Simulation summary

With dielectric-dependent range-separated hybrid r2SCAN, we obtain for vanadium on W's site beside C on S's site in free-standing monolayer 2H-WS2 (remark: a charge is only barely stable) a most stable charge with Fermi level in mid gap of -1 e, a highest stable charge of 1 e and a lowest stable charge of -2 e. Calculations on interstitial S inside the layer in free-standing monolayer 2H-MoS2 with HSE06 hybrid DFT (remark: a charge is only barely stable) yield a most stable charge with Fermi level in mid gap of 0.00 e, a highest stable charge of 2 e and a lowest stable charge of -1 e.